Calculated properties

Sc3RuPt2 (space group #12) by BLYP (remark: doubtful: the cells may differ in a second way, such as a distortion that only some of them made, so their differences needn't come from the stated change) -> density of states N(E) averaged over approximately E_F ± 0.4 eV 0.548 states/eV per atom